NbCrO<sub>4</sub> [Cmcm, No. 63], on the lattice of CrVO4 / DFT (PBE) (remark: doubtful) / m<sub>h</sub>* (harmonic average over directions) 2.450 m₀
Al<sub>4</sub>ZnMgO<sub>8</sub> [F-43m, No. 216] / DFT (PBEsol) (remark: doubtful) / m<sub>h</sub>* (harmonic average over directions) 1.070 m₀